Simulation summary

Formula, System, Functional, Remark, Relative TS energy (reference: neutral dangling bond alone + H2 gas + hole at E_v of Si0.75Ge0.25) [eV], E_FS relative to isolated DB⁰ + H2(g) + h⁺ at the Si0.75Ge0.25 VBM [eV]
SiO2 on Si0.75Ge0.25(001) coherently strained to Si, "Si dangling bond (backed by two Si and one Ge, a model of the Pb1 centre) near the interface, 1.0 Å into the Si0.75Ge0.25 from interface 1, total charge +1, reaction: Si-H + H on an anion → bare Si + H2", HISS, one path at one site in one model; the H2 is bound to the site; the same calculation in HSE06 missed its lab check, 0.31, 0.15